Computed values

| Crystal | Case | Functional | Result |
|---|---|---|---|
| initially bare monoclinic HfO2(-111), then modified (added HBr: 0.8 per nm²) | recoil ejection of Br from the surface, kick along the outward normal to the Br atom, which has 3 Br-Hf bonds to the surface and is outermost, 1.31 nm² cell at 0 K, one trajectory after a recoil of 5.594 eV | r2SCAN molecular dynamics | outward normal displacement of Br at t = 14.8 fs 0.53 Å; outward normal displacement of Br at t = 29.8 fs 1.04 Å; outward normal displacement of Br at t = 44.8 fs 1.50 Å; outward normal displacement of Br at t = 62.8 fs 2.02 Å; outward normal displacement of Br at t = 80.8 fs 2.51 Å |
| clean Ge(100)-p(2×2) buckled-dimer surface after addition of 6.3 Br atoms per nm² | recoil ejection of Br from the surface, kick along the outward normal to the Br atom, which has 1 Br-Ge bond to the surface and is outermost, 1.28 nm² cell at 0 K, one trajectory after a recoil of 3.941 eV | r2SCAN molecular dynamics | outward normal displacement of Br at t = 17.28 fs 0.51 Å; outward normal displacement of Br at t = 38.39 fs 1.04 Å; outward normal displacement of Br at t = 64.73 fs 1.57 Å; outward normal displacement of Br at t = 98.61 fs 2.08 Å; outward normal displacement of Br at t = 134.61 fs 2.52 Å |